Task: estimate the r²SCAN+rVV10 result for a surface F atom (bonded to Al, and to Al of the adsorbate; 0.3 Å above the adsorbate-free surface's top heavy atom) beside intact adsorbed AlMe2(OiPr) on F/a-Al2O3 at 7.2 F atoms nm⁻² (areal coverage of 0.90 per square nanometer) (remark: one small patch, and a learned potential made the glass; the surface is metastable, as it has a lower form; a bond of the surface opens).
Answer: fluorine–aluminum bond length 1.75 angstrom and r(F_surf–Al_ads) 1.85 angstrom

Task: estimate the r²SCAN+rVV10 result for a surface F atom (bonded to Al; level with the adsorbate-free surface's top heavy atom; one of 3 alike) beside intact adsorbed MeOH on F/AlN(0001) at θ = 0.75 F per surface Al (areal coverage of 1.00 per square nanometer) (remark: the slab has an unscreened polarization field; a bond of the surface opens).
Answer: fluorine–aluminum bond length 1.67 angstrom